DFT results

Task: estimate the optB88-vdW//rev-vdW-DF2 result for Ir(cyclo[CCH2CH2CHCHCH2CH2CH])(MeCp) adsorbed on Ir(100) (remark: the same calculation in rev-vdW-DF2 missed its lab check; an adsorbate's ring lies on the surface, and has nearly left its metal).
Answer: formation energy (reference species: Ir(s), CH₄(g), H₂(g)) 10.43 eV

Task: estimate the r2SCAN result for a Ge vacancy near the interface of SiO2 on Si0.75Ge0.25(110) strained to Si (6.8 Å into the Si0.75Ge0.25 from interface 1, at a site bonded to 1 Ge + 3 Si, Fermi level at the VBM of Si0.75Ge0.25, against Ge) (remark: one site in one model; not checked against measurements).
Answer: defect formation energy in charge state -2 4.18 eV

Q: What does RPBE//rev-vdW-DF2 give for OH on the Al/Ru-terminated (110) surface of RuAl (remark: the same calculation in rev-vdW-DF2 missed its lab check)?
A: The E_f (vs. H₂O(g), H₂(g)) is -0.28 eV.

Q: What does r2SCAN give for interstitial H near the HfSiO₄/Si(001) interface (0.2 Å into the amorphous HfSiO4 from interface 1, the upper (001) face of Si against HfSiO4, bonded to 1 Si at charge +1, bonded to 1 Si at charge -1, Fermi level at the VBM of Si, against H2 molecules) (remark: one site in one model; its depth differs with its charge; not checked against measurements)?
A: The defect formation energy in charge state -1 is 1.31 eV.

Q: What does RPBE//rev-vdW-DF2 give for adsorbed cyclo-C(CH)CHCHCHCH on the (100) surface of rhodium (remark: the same calculation in rev-vdW-DF2 missed its lab check)?
A: The E_f (vs. CH₄(g), H₂(g)) is 6.93 eV.

Task: estimate the optB88-vdW//rev-vdW-DF2 result for CH₃N(C)CHCHO/Co(0001) (remark: the same calculation in rev-vdW-DF2 missed its lab check).
Answer: formation energy referenced to gas-phase CH₄, NH₃, H₂O and H₂ 4.52 eV

Q: What does RPBE//rev-vdW-DF2 give for CH3CCH2 adsorbed on Hf/N-terminated HfN(100) (remark: the same calculation in rev-vdW-DF2 missed its lab check)?
A: The E_f (vs. CH₄(g), H₂(g)) is 3.35 eV.

Task: estimate the HISS result for interstitial H near the interface between nitrided SiO₂ and the polar faces of 4H-SiC (4.7 Å into the 4H-SiC from interface 2, the C face, (000-1), of 4H-SiC against nitrided SiO2, bonded to 1 C at charge +1, bonded to 4 Si at charge -1, Fermi level at the VBM of 4H-SiC, against H2 molecules) (remark: one site in one model; its depth differs with its charge; not checked against measurements).
Answer: defect formation energy in charge state -1 4.71 eV

Q: What does HSE06 give for Si₂N₂O/Si(001) interface with a nearby oxygen vacancy (0.3 Å into the a-Si₂N₂O layer from interface 1, bonded to 2 Si, EF at EV(Si), reference: O₂ molecules) (remark: one site in one model; the carrier is trapped on other atoms nearby; not checked against measurements)?
A: The defect formation energy in charge state +1 is 5.11 eV.

Task: estimate the optB88-vdW//rev-vdW-DF2 result for adsorbed Al(CH₃)₂ on CoAl(110) (mixed Al/Co termination, PF₃ precoverage 3.3 nm⁻²) (supercell area of 0.91 nm²) (remark: the same calculation in rev-vdW-DF2 missed its lab check on clean surfaces; an adsorbed state may be short-lived).
Answer: formation energy (reference species: Al(s), CH₄(g), H₂(g)) -0.18 eV and adsorption energy penalty vs. the clean surface (positive = weaker binding) 0.03 eV

Q: What does HSE06 give for Ga on Si's site near the interface of SiO2 on the polar faces of GaN (2.0 Å into the amorphous SiO2 from interface 2, the N face, (000-1), of GaN against SiO2, at a site bonded to 1 N + 3 O, Fermi level at the VBM of GaN, against α-Ga and Si) (remark: one site in one model; a hybrid's energy for a metal is a doubtful reference; not checked against measurements)?
A: The defect formation energy in charge state +1 is 3.71 eV, the defect formation energy in charge state 0 is 4.15 eV and the defect formation energy in charge state -1 is 5.29 eV.

Task: estimate the DD-PBE0 result for interstitial chlorine in amorphous indium gallium zinc oxide (In:Ga:Zn = 5:1:6) (at a site where it rests at charge -1 as a chloride ion, with Cl bonded to Zn at 2.42 Å, Ga at 2.63 Å, Zn at 2.79 Å, In at 2.84 Å, Fermi level at the conduction band minimum, against ½Cl2) (remark: a learned potential made the glass; not checked against measurements; one site in one model).
Answer: formation energy in charge state -1 -1.20 eV

Task: estimate the optB88-vdW//rev-vdW-DF2 result for Ta(CH2) adsorbed on N-terminated ε-TaN(10-11) (remark: the same calculation in rev-vdW-DF2 missed its lab check).
Answer: formation energy (reference species: Ta(s), CH₄(g), H₂(g)) 1.20 eV

Task: estimate the r2SCAN+rVV10//rev-vdW-DF2 result for atomic Cu adsorbed on Al/Cu-terminated η2-CuAl(001) (axes b < c < a) (remark: the same calculation in rev-vdW-DF2 missed its lab check).
Answer: formation energy, Cu(s) reference 0.84 eV

Task: estimate the r2SCAN+rVV10//rev-vdW-DF2 result for SiHI2 adsorbed on Si-terminated C54-TiSi2(111) precovered with 10.3 CH3 per nm² (1.36 nm² cell) (remark: the same calculation in rev-vdW-DF2 missed its lab check on clean surfaces; the surface itself rearranges; includes a transfer of charge that depends on the cell, and is probably overstated; the layer has a lower arrangement that the search missed; may include a further rebuilding of the surface).
Answer: energy of formation from HI(g), SiH₄(g) and H₂(g) -0.81 eV

Task: estimate the r2SCAN result for oxygen vacancy near the a-Y₂O₃/a-SiO₂ interface (0.7 Å from interface 1 in a-Y₂O₃, coordinated by 1 Si and 3 Y, EF at the a-Y₂O₃ VBM, chemical potential referenced to O₂ molecules) (remark: one site in one model; a nearby site is lower; a lower state of another sort isn't counted; a lower structure may be missing; not checked against measurements).
Answer: defect formation energy in charge state +2 3.20 eV

Task: estimate the HISS result for substitutional nitrogen (N_O) near the interface in an amorphous Al₂O₃-on-InGaZnO₄ stack, both layers amorphous (0.6 Å into the amorphous InGaZnO4 from interface 2, at a site bonded to 1 Al + 1 Ga + 1 In, Fermi level at the VBM of amorphous InGaZnO4, against N2 molecules and O2 molecules) (remark: one site in one model; includes a wider rearrangement of the stack; not converged with the cell's size; an unsure charge correction; its depth differs with its charge; not checked against measurements).
Answer: defect formation energy in charge state +5 -6.23 eV and defect formation energy in charge state +4 -4.00 eV

Task: estimate the HSE06 result for O interstitial (O_i) near the interface, m-ZrO₂(001) on a-SiO₂ (4.1 Å into the amorphous SiO2 from interface 1, bonded to 2 Si at charge 0, bonded to 2 Si at charge -2, Fermi level at the VBM of monoclinic ZrO2, against O2 molecules) (remark: one site in one model; includes a wider rearrangement of the stack; the defect moves or rebonds away from this site; not converged with the cell's size; its depth differs with its charge; not checked against measurements).
Answer: defect formation energy in charge state -2 6.82 eV

Task: estimate the RPBE//rev-vdW-DF2 result for H adsorbed on the Ni/Si-terminated (111) surface of NiSi with 6.9 preadsorbed Cl atoms per nm² (supercell area of 1.16 nm²) (remark: the same calculation in rev-vdW-DF2 missed its lab check on clean surfaces; the layer rearranges into a higher form than its reference, and a lower one may exist).
Answer: formation energy referenced to gas-phase H₂ 0.14 eV and adsorption energy penalty vs. the clean surface (positive = weaker binding) 0.67 eV

Q: What does r2SCAN give for one H captured at an O vacancy in the amorphous phase of In₂O₃ (cells of 150 atoms) (averaged over sites, Fermi level at EC, chemical potentials from ½O₂ and ½H₂) (remark: a learned potential made the glass; not checked against measurements; some of its traps are shallow in r2SCAN, and may ionise in a larger cell)?
A: The formation energy in charge state -1 is 5.41 eV.

Task: estimate the HSE06 result for interstitial hydrogen near the interface of a HfO₂ layer on In-terminated InAs(001) (2.1 Å into the InAs from interface 1, the upper cation-terminated (001) face of InAs against HfO2, bonded to 1 As at charge +1, bonded to 1 In at charge -1, Fermi level at the VBM of InAs, against H2 molecules) (remark: one site in one model; not checked against measurements).
Answer: defect formation energy in charge state +1 -0.06 eV, defect formation energy in charge state 0 1.12 eV and defect formation energy in charge state -1 2.00 eV

Q: What does rev-vdW-DF2 give for SiH₃* on Si-terminated Mo₃Si(110) precovered with 14.8 Si*/nm² (supercell area of 1.35 nm²) (remark: this method missed its lab check on clean surfaces; the surface itself rearranges; the layer has a lower arrangement that the search missed)?
A: The E_f (vs. SiH₄(g), H₂(g)) is -0.54 eV and the adsorption energy penalty vs. the clean surface (positive = weaker binding) is 0.64 eV.

Task: estimate the r2SCAN result for oxygen vacancy near the Al₂SiO₅/GaN(0001) interface (0.8 Å into the amorphous Al2SiO5 from interface 1, the Ga face, (0001), of GaN against Al2SiO5, at a site bonded to 2 Al + 1 Ga, Fermi level at the VBM of GaN, against O2 molecules) (remark: one site in one model; not checked against measurements).
Answer: defect formation energy in charge state +1 3.09 eV and defect formation energy in charge state 0 5.28 eV

Task: estimate the r2SCAN+rVV10//rev-vdW-DF2 result for Co/Si-terminated CoSi₂(110) with adsorbed cyclo-C(CH₂CH₃)(SiH₂)CHCHCHCH (remark: the same calculation in rev-vdW-DF2 missed its lab check).
Answer: energy of formation from CH₄(g), SiH₄(g) and H₂(g) 5.95 eV